First-principles data

Task: estimate the r2SCAN+rVV10 result for the reaction F* + H* → HF(g) (recombinative desorption) at two bonded surface atoms (Si-F and C-H) on otherwise H-covered 4H-SiC(11-20) (1.07 nm² cell) (remark: its k-points omit Γ, so the gap may be too wide).
Answer: slab HOMO energy vs. vacuum before reaction -5.77 eV, energy of the slab's lowest unoccupied state relative to the vacuum level before reaction -1.81 eV and ε$_{HOMO}$ of the product slab relative to the vacuum level after removal of any volatile product -5.06 eV

Task: estimate the DFT (LDA) result for anatase TiO$_{2}$ co-doped with 1 Be and 2 Sb on Ti sites per 16 formula units (lowest arrangement found, stress-free, space group P1, the ideal anatase cell's axes a ≤ b) (remark: not checked against measurements; includes local shifts around the defects).
Answer: mean polar displacement Δ_Ti along a 0.003 Å, mean Ti polar displacement ⟨u$_{b}$⟩ 0.014 Å and average c-axis polar displacement of titanium atoms 0.018 Å

Task: estimate the PBEsol ΔSCF on r2SCAN+rVV10 geometries result for a Cl atom (in Cl2Si; bonded to Si; one of 2 alike) of reacted Si2Cl6 (split into Cl3Si (on Pt), Cl2Si (on Pt) and Cl (on Pt)) on pristine platinum (111) substrate (coverage 0.94 per nm²) (remark: its lab check passed, but had no case like this; other products may be lower).
Answer: BE(Cl 2p3/2) relative to the Fermi edge with single-line experimental calibration 198.70 eV

Task: estimate the HISS result for a pair made of In on a lattice site and In on a lattice site (In$_{\mathrm{Ge}}$–In$_{\mathrm{Ge}}$) in Ge (net spin 0 μB at charge 0 and 1 μB at charge -1) (remark: the pair isn't bound at some charges; such values missed their lab check).
Answer: vertical optical emission energy, conduction band to defect, charge 0 before capture 0.47 eV, vertical absorption energy for exciting an electron from the defect at charge -1 to the conduction band 0.84 eV, E$_{em}$^vert (h⁺ capture, initial q = -1) 0.22 eV and vertical hole photoionization energy of the defect in charge state 0 0.59 eV

Q: What does G0W0@ωB97X-D3(BJ)//ωB97X-D3(BJ) give for gaseous Ni(OH)(acac) (name: (acetylacetonato)(hydroxo)nickel) (remark: not checked against measurements)?
A: The IE of occupied level 31, numbered from the top with degenerate levels merged is 15.8 eV, the IE of occupied level 32, numbered from the top with degenerate levels merged is 16.5 eV, the IE of occupied level 33, numbered from the top with degenerate levels merged is 16.6 eV, the IE of occupied level 34, numbered from the top with degenerate levels merged is 16.8 eV, the IE of occupied level 35, numbered from the top with degenerate levels merged is 17.1 eV and the IE of occupied level 36, numbered from the top with degenerate levels merged is 18.2 eV.

Task: estimate the CCSD(T)//ωB97X-D3(BJ) result for the gas-phase dissociation SnH2(NMe2)2 → SnH2(NMe2) + NMe2 (remark: not checked against measurements).
Answer: BDE(0 K) 2.59 eV

Task: estimate the DFT-r2SCAN result for an O atom (bonded to 3 Ga at 1.85 to 1.89 Å) (the highest in coupling of 3 such) in amorphous Ga-Zn-O with Ga:Zn = 5:1 (defect-free, quenched sample 6) (remark: such values missed their lab check; a learned potential made the glass).
Answer: ¹⁷O quadrupole coupling C_Q (eQV_zz/h) 6.42 MHz and asymmetry parameter η of the electric field gradient tensor 0.19

Task: estimate the HISS result for V_O containing one H in amorphous In_1Ga_1Mg_1O_x (remark: a learned potential made the glass; not checked against measurements; leaves out levels buried in the valence band; some of its traps are shallow in r2SCAN, and may ionise in a larger cell).
Answer: σ of the occupied KS defect level over sites, charge -1 0.34 eV

Q: What does PBEsol on HSE06 geometries give for a pair made of Zr at the Hf position and an O vacancy defect (Zr$_{\mathrm{Hf}}$–Vac$_{\mathrm{O}}$) in ferroelectric orthorhombic HfO$_{2}$ (charge +1, spin 1/2, on the O site with 3 Hf at a mean 2.10 Å, about C1 symmetry, nucleus: O with 4 Hf at 2.09 to 2.34 Å, 4.46 Å from the atom with the most spin) (remark: the electron may be partly the host's own)?
A: The ¹⁷O Fermi contact term is -11.0 MHz, the ¹⁷O anisotropic HFCC A$_{aniso}$ (A∥ = A$_{iso}$ + 2A_aniso) is -3.77 MHz and the Voronoi atomic spin population ρ is 0.062 electrons.

Q: What does optB88-vdW//rev-vdW-DF2 give for the bond-breaking step MoO$_{2}$Cl$_{2}$* → MoO$_{2}$Cl* + Cl* on boron-precovered molybdenum (321), 16.2 B nm⁻² (1.11 nm² cell) (remark: the same calculation in rev-vdW-DF2 missed its lab check on clean surfaces' barriers; it may split as it lands; the barrier may be far too high, as the path may not begin at the reactant's lowest pose; the search may have missed a lower arrangement of the layer)?
A: The forward barrier E$_{a}$,fwd, referenced to the adsorbed reactant is 0.64 eV.

Task: estimate the HSE06 ΔSCF result for an N atom (bonded to 4 Ga at 1.88 to 2.01 Å; 3.3 Å from the defect's centre; 3.4 Å into the GaN from the interface) at an N vacancy (charge +3; 4.4 Å into the GaN from the interface) in a stack of SiO$_{2}$ film on the GaN(1$\bar{1}$00) substrate (remark: atoms' shifts narrowly missed their lab check; one small model of the interface).
Answer: N 1s CLS vs. the mean BE in the defect-free GaN interior 1.62 eV

Q: What does DFT-HSE06 give for polar orthorhombic (Pca21) ZrO$_{2}$ with Sr on 6.25% of the cation sites and Ta on 12.5% of the cation sites (stress-free, one quasi-random Zr26Ta4Sr2O64 cell, single domain, axis 1 the long one and 3 along the polarization as counted from fluorite) (remark: not checked against measurements)?
A: The stiffness tensor element c$_{11}$ is 247 GPa, the stiffness tensor element c$_{22}$ is 366 GPa, the stiffness tensor element c$_{33}$ is 371 GPa, the stiffness tensor element c$_{23}$ is 121 GPa, the stiffness tensor element c$_{13}$ is 68 GPa and the stiffness tensor element c$_{12}$ is 96 GPa.